crystal & case & theory & remark & result \\
\hline
pristine (10$\bar{1}$0) face of AlN & ordered monolayer of the phosphonic acid C11H25O4P (R-PO(OH)2 → RPO3H* + H*, R = 11-hydroxyundecyl, H* on a surface anion), 2.59 molecules per nm², 2 per cell & rev-vdW-DF2 & this kind of calculation missed its lab check; protons moved, so the layer isn't quite the equation's product & adlayer thickness from the outermost atom of the uncoated surface to that of the adsorbates, disregarding hydrogen 9.6 angstrom \\
bare Co(0001) surface & surface Co atom (bonded to 9 Co, and to Cl of the adsorbate; 0.1 Å above the adsorbate-free surface's top heavy atom; one of 2 alike) beside the adsorbed product of the step BCl3 → BCl2* + Cl*, coverage 1.19 per nm² & r2SCAN ΔSCF on r2SCAN+rVV10 geometries & its lab check passed, but had no case like this; its calibration, in a metal, may not carry over; the product may have lower forms; about the mean of a spin-split line & Co 2p3/2 core-level binding energy relative to E$_F$ (calibrated against one experimental peak) 778.30 eV \\